Computed values

NaCrHfTe$_4$ (#8), magnetic ordering: ferromagnetic by HISS => magnetic moment 0.43 Bohr magnetons per atom
SrPbTeO$_6$ (#149) by r2SCAN => Debye temperature (elastic) 344.2 K